DFT results

## near-interface Si dangling bond with one Si–Si and two Si–O back bonds in a stack of SiO2 on Si0.75Ge0.25(110) coherently strained to Si, 1.4 Å into the amorphous SiO2 from interface 1, total charge 0, reaction: Si-F + H2O → Si-OH + HF
HISS + transition-state theory with a kT/h prefactor results
remark: one path at one site in one model; an end point may not be fully relaxed; the path dips below its start; the reactants have a lower arrangement; not checked against measurements
base-10 logarithm of the zero-point-corrected forward rate in s⁻¹ at 125 °C: 7.5
base-10 logarithm of the zero-point-corrected forward rate in s⁻¹ at 400 °C: 9.9